DFT results

With HSE06 hybrid DFT, we obtain for the (100) surface of Cu2CdSiS4 [I-42m] (13.5 Å film) a γ<sub>surf</sub> of 0.82 J m⁻².
Calculations on Ta<sub>9</sub>As<sub>2</sub>Te<sub>16</sub> [P1] (middle dopant–dopant configuration) with HSE06+D3(BJ) (remark: doubtful: it includes the strain energy of another functional's geometry) yield a binding energy E<sub>b</sub> of the defect pair (negative for attraction) of 0.085 eV.
Calculations on HfTiGe [P31m] with r2SCAN meta-GGA yield a unit-cell edge length a of 7.048 Å and a cell parameter along the c axis of 3.695 Å.
With SOGGA, we obtain for the (110) surface of Zn<sub>6</sub>Pd<sub>5</sub> [C2/m] (10.5 Å thick) a calculated band-gap energy of 0.00 eV.
Calculations on Cr<sub>Ti</sub> (site 1 of 2) in NbTi<sub>4</sub>C<sub>3</sub>N<sub>2</sub> [R-3m] (1 of 16 replaced) with r2SCAN meta-GGA yield a unit-cell edge length a of 3.053 Å, a cell parameter along the c axis of 37.43 Å, a ⟨d<sub>NN</sub>⟩ (dopant site, 6-fold coordination) of 2.143 Å and a ΔV<sub>atom</sub>/V<sub>atom</sub> of -0.375 %.
Calculations on a neutral Cu vacancy in AgCu2Cl4 [P-42m] (28-atom cell) with PBEsol+DMFT yield a largest persistent d-electron local moment in the paramagnet of 0.006 Bohr magnetons and a max. instantaneous d moment of 0.158 Bohr magnetons.
With r2SCAN+rVV10, we obtain for AlAgZr [P6<sub>3</sub>/mmc] a near-Fermi-level density of states (DOS, window half-width ≈ 0.2 eV) of 0.847 states/eV per atom.
With r2SCAN+D3(BJ)-ATM, we obtain for neutral V<sub>S</sub> (next to 2 Ba and 4 Sr) in Sr<sub>3</sub>BaS<sub>4</sub> [Cmmm] (48-atom supercell, referenced to the pure elements) an E<sub>f</sub> of 5.54 eV.
Calculations on neutral Ta<sub>Mn</sub> (6-fold site) in TaInMn<sub>2</sub>O<sub>6</sub> [R3] (cell size N<sub>atoms</sub> = 40) with HSE06 hybrid DFT (remark: doubtful: the moment doesn't fit the electron count, so bands are partly filled on this k-mesh) yield a calculated widest DOS gap near the Fermi level E<sub>F</sub> of 1.665 eV, a calculated energy separation between the highest filled and lowest empty states of 0.000 eV, a total spin moment per cell of 4.747 Bohr magnetons and a highest spin magnetic moment among all atomic sites of 4.547 Bohr magnetons.
Calculations on neutral V<sub>Mg</sub> (next to 4 Ag and 4 Mg) in AgLaMg<sub>2</sub> [F-43m] (64-atom supercell, referenced to the pure elements) with r2SCAN meta-GGA yield an E<sub>f</sub> of 1.67 eV.
Calculations on Bi<sub>Zr</sub> (site 2 of 2) in CrZr<sub>3</sub>Se<sub>6</sub> [R-3] (1 of 9 replaced) with HSE06 hybrid DFT yield a total spin moment per cell of 13.52 Bohr magnetons and a highest spin magnetic moment among all atomic sites of 4.005 Bohr magnetons.
With HSE06 hybrid DFT, we obtain for the (010) surface of Ni<sub>4</sub>Pt<sub>3</sub>Fe [Immm] (7.5 Å thick) (remark: doubtful) an electron work function of 4.59 eV.
Calculations on Sb<sub>Mg</sub> (site 3 of 3) in Mg<sub>4</sub>STe<sub>3</sub> [Pmn2<sub>1</sub>] (1 of 16 replaced) with HSE06 hybrid DFT yield a calculated widest DOS gap near the Fermi level E<sub>F</sub> of 1.198 eV, a calculated energy separation between the highest filled and lowest empty states of 1.198 eV, a total spin moment per cell of 1 Bohr magnetons and a highest spin magnetic moment among all atomic sites of 0.406 Bohr magnetons.
With DFT (PBEsol), we obtain for the (100) surface of PtNa<sub>2</sub>S<sub>2</sub> [Cmc2<sub>1</sub>] (3.6 Å thick) a calculated band-gap energy of 1.15 eV.
Calculations on Al<sub>7</sub>GaP<sub>7</sub>As [Cm] with PET-OMAD-S (machine-learned potential) yield a ΔE<sub>f</sub> of -0.53 eV/atom.
Calculations on neutral V<sub>Zr</sub> in AlIrRuZr [F-43m] (cell size N<sub>atoms</sub> = 32) with r2SCAN meta-GGA yield a mean radial displacement of the defect's first coordination shell (positive outward) of -0.059 Å and a maximum host-atom displacement Δr<sub>max</sub> of 0.098 Å.
Calculations on Al<sub>2</sub>Nb<sub>2</sub>Hf [P4/mbm] with DFT (PBEsol) yield a near-Fermi-level density of states (DOS, window half-width ≈ 0.4 eV) of 0.657 states/eV per atom.
With HISS, we obtain for Pb<sub>11</sub>SnAg<sub>2</sub>Ni<sub>6</sub> [Pm] a calculated band-gap energy of 0.00 eV.
Calculations on Ag<sub>5</sub>CuSn<sub>6</sub> [R-3] with r2SCAN meta-GGA (remark: doubtful: the cell and its end members may not have kept one structure) yield a SnCu–SnAg mixing energy (P63/mmc endmembers as reference) of 7.104 meV per atom.
Calculations on Ge<sub>Sb</sub> (site 2 of 2) in AlIn<sub>3</sub>As<sub>2</sub>Sb<sub>2</sub> [P3m1] (1 of 8 replaced) with DFT (PBEsol) yield a substitutional energy of 0.32 eV.
Calculations on Pt4Ni3PdAu4Ga4 [I4mm] with PET-OMat-S (machine-learned potential) yield a Hill-averaged shear modulus G<sub>H</sub> of 40.17 GPa, a Hill-averaged Young's modulus of 111.2 GPa, a frequency of the highest optical mode at Γ in the computed cell of 251.2 cm⁻¹, a PtPdAuGa–PtNiAuGa mixing energy (P4mm endmembers as reference) of 10.86 meV per atom, a Poisson's ratio ν<sub>H</sub> in the Hill approximation of 0.385 and a longitudinal sound speed in the polycrystalline material of 3.802 km s⁻¹.
With WC, we obtain for Zr3RhCu2Al3 [P-62m] (remark: doubtful: it includes the strain energy of another functional's geometry) a ΔE<sub>f</sub> of -0.59 eV/atom.
With DFT-LDA, we obtain for Bi<sub>3</sub>In<sub>13</sub> [Amm2] a near-Fermi-level density of states (DOS, window half-width ≈ 0.4 eV) of 0.476 states/eV per atom.
Calculations on CrCuSr<sub>2</sub>O<sub>3</sub>S [P4/nmm] with EV93 yield a net magnetization of 0.38 Bohr magnetons per atom.